Simulation summary

We ran ωB97X-D3(BJ) on the gas-phase oxidative addition of H$_{2}$ to IrCl(CO)$_{3}$ to form IrH$_{2}$Cl(CO)$_{3}$ and found that its atomic charge of Ir in the first reactant from Hirshfeld population analysis is 0.00 e, its r_H–H (reacting bond, reactant 2) is 0.76 Å and its order of the reacting hydrogen-hydrogen bond in the second reactant from Mayer analysis is 1.00.

When the gas-phase reaction in which HCl adds oxidatively to the acetylacetonato complex Ir(acac)(CO)$_{2}$ to produce IrH(acac)Cl(CO)$_{2}$ (acac: acetylacetonate) is calculated with ωB97X-D3(BJ), the atomic charge of Ir in the first reactant from Hirshfeld population analysis is 0.09 e, the R_Cl–H (reacting bond in reactant 2) is 1.28 Å, the Mayer bond order (MBO) of the reactive Cl–H bond in the second reactant is 0.99 and the q(Cl) (Hirshfeld, second reactant) is -0.13 e.